Simulation summary

Calculations on the aqueous cleavage of the Si-O bond of Si(OH)2-O in the ring Si(OH)2O(Si(OH)2O) (a cluster model of strained SiO2) by HF with H3O⁺ (3 further explicit waters, etchant at 1 mol/L, its parts already together, associative path) with PBE0-D3(BJ)/SMD//B3LYP-D4 (remark: this method missed its lab check) yield a ΔG of the adduct intermediate with respect to the separate reactants at 25 °C of -8.1 kJ mol⁻¹. Calculations on the aqueous cleavage of the Mo-O bond of MoO2(OH)-OMoO2OH (a cluster model of MoO3) by HBr (3 further explicit waters, etchant at 1 mol/L, its parts already together, a path on which the metal first binds the new group) with r2SCAN-D4/SMD//B3LYP-D4 (remark: this method missed its lab check; includes the metal's uptake of water; the metal may hold too few waters; forms with a further bridge, which can be much lower, were left out) yield a Gibbs free energy of the intermediate (bond intact, new non-water ligand on the metal) relative to the separated reactants at 25 °C of -2.5 kJ mol⁻¹ and a relative Gibbs energy of the post-reaction complex (25 °C, separated reactants as zero) of 18.7 kJ mol⁻¹.